Simulation summary

[hybrid DFT (HSE06)] B1 CdS, C replacing S, 1-in-16 replacement: calculated maximum gap around the Fermi energy = 0.506 eV, calculated ε(lowest unoccupied) − ε(highest occupied) = 0.000 eV; vs expt.: undoped CdS (wurtzite, P63mc): band gap 2.5 eV (bulk)